Computed values

Task: estimate the PET-OMAD-S (machine-learned potential) result for B substituting for Ge (site 2 of 2) in Ag4CdGe2S7 in Cc (1 in 4).
Answer: energy of substitution 0.37 eV

Q: What does r2SCAN+rVV10+SOC give for P_Se (site 6 of 6) in trigonal TaW3Se6Te2 in P3m1 (1 in 18) (remark: doubtful: it includes the strain energy of another functional's geometry)?
A: The energy of substitution is 1.14 eV.

Q: What does MACE-MPA-0 (machine-learned potential) give for Ge_Al (site 1 of 2) in tetragonal intermetallic RhNiAl2 in P4/mmm (1 in 12)?
A: The energy of substitution is 1.33 eV.

Task: estimate the HSE06 result for Se_As in monoclinic SrAsH in P21/m (1 in 16) (remark: doubtful: it includes the strain energy of another functional's geometry).
Answer: energy of substitution 0.07 eV

Task: estimate the MACE-MPA-0+D3(BJ) (machine-learned potential) result for Ti substituting for In in wurtzite InAs in P63mc (1 in 18).
Answer: energy of substitution 0.48 eV

Task: estimate the MACE-MPA-0 (machine-learned potential) result for Sn_In (site 3 of 3) in orthorhombic Sc4In3N7 (scandium indium nitride) in Imm2 (1 in 6).
Answer: energy of substitution 0.51 eV

Q: What does PBEsol give for Hf_Ir in monoclinic IrN2 (iridium nitride) in P21/c (1 in 16)?
A: The energy of substitution is -2.33 eV.

Task: estimate the r2SCAN result for S_Te (site 3 of 3) in monoclinic Ag2SnTe3 (silver tin telluride) in Cc (1 in 18).
Answer: energy of substitution -0.22 eV